Simulation summary

[DFT-r2SCAN] O diffusion along the Σ9 (221)[1-10] symmetric tilt grain boundary in fcc Cu (remark: this method missed its lab check): energy of the segregated solute minus that at its most stable site in bulk Cu = -0.91 eV